r2SCAN+rVV10 run on amorphous TiSi2O6, reaction Ti-O + NH3 → Ti-NH2 + H-O of one molecule with one Ti-O bond, at one 1.82 Å bond picked for a low transition state, with the attacked Ti bonded to 4 O, and the leaving O to 2 Ti at an angle of 131° to the bond, with the molecule beside it, before it reacts (remark: a learned potential made the glass) finished: internuclear distance r between the attacked titanium and the leaving oxygen = 1.92 angstrom, interatomic distance from the attacked Ti center to the N of the reacting molecule = 2.15 angstrom, d(N_molecule–H_transferred) = 1.03 angstrom, interatomic distance between the departing O and the migrating H = 2.75 angstrom
ωB97M-V//r2SCAN+rVV10 run on ZrCl4 adsorbed on AlN(10-10), with one F on each top Al and one H on each top N, coverage 1.08 per nm², intact (remark: not checked against measurements) finished: adsorption energy (negative if bound) = -1.49 eV
rev-vdW-DF2 run on α-cristobalite SiO2(101) with 4.9 single silanols per nm², band of the Si-O stretch of O bonded to Al and Si (mixed with the Al-O stretch of O bonded to Al and Si; one mode per cell) at the reacting site after the step O-SiMe3* + Al2Me6 → O-Al2Me5* + SiMe4 (earlier: SiMe3(NMe2) binds at O-H and loses NMe2 as HNMe2), 1.6 nm² cell (remark: the product may have lower forms) finished: mean bond length ⟨r⟩ of the stretching bonds = 1.600 angstrom
r2SCAN ΔSCF run on amorphous InZnO_x (In/Zn = 1/1), In atom (with a share of the trapped electrons; neighbours O at 2.12, 2.22, 2.29 and 2.38 Å; nearest metal Zn at 2.84 Å; 1.95 Å from the defect) at an O vacancy with one H 3.6 Å away (charge -1; as H on metal; the missing O was bonded to 1 In and 3 Zn; the metals nearest to the vacant site are In at 2.0 Å, Zn at 2.1 Å, In at 2.4 Å, In at 2.6 Å and Zn at 3.1 Å) (remark: not checked against measurements; a learned potential made the glass; it may ionize in a larger cell; metals trap two of the electrons, and in HSE06 such forms are almost never as stable as charge +1; without the cell's charged background, about 0.2 eV higher per unit of positive charge) finished: ΔBE(In 3d) relative to the In mean in the defect-free film = -0.63 eV